{"compound": "Cu", "space_group": "Fm-3m, No. 225", "system": "W_Cu–Cl_Cu defect pair, periodic simulation cell of 108 sites", "method": "PBEsol on rescaled r²SCAN geometries", "remark": "the same calculation in r2SCAN missed its lab check on indium's pairs in Cu and Ag", "binding energy of the lowest-energy configuration found (positive = attractive) [eV]": 0.101}